Calculated properties

ZrW2 [I41/amd], neutral W vacancy defect, W-rich chemical potentials, 24 atoms per supercell, biaxial ε∥ = -2.4% in (001) / DFT-PBEsol (remark: doubtful: it includes the strain energy of another functional's geometry) / formation enthalpy: 4.26 eV